First-principles data

According to DD-PBE0 on HSE06 geometries, the (F_O + F_O) complex in α-Al2O3 (charge -1, spin 1/2, about C1 symmetry, nucleus: Al with 5 O at 1.84 to 2.06 Å, 2.61 Å from the atom with the most spin) (remark: this charge is never the stable one) has an e²qQ/h of ²⁷Al of -8.95 MHz and a Voronoi spin population of the atom of 0.208 electrons.
According to PBEsol on HSE06 geometries, Ca on Al's site next to Zn on Al's site in wurtzite AlN (P63mc) (charge -1, spin 1/2, about Cs symmetry, nucleus: Al with 4 N at 1.87 to 1.90 Å, 4.5 Å from the atom with the most spin, mean of 2 alike) has an e²qQ/h of ²⁷Al of 2.41 MHz and a Voronoi spin population of the atom of 0.004 electrons.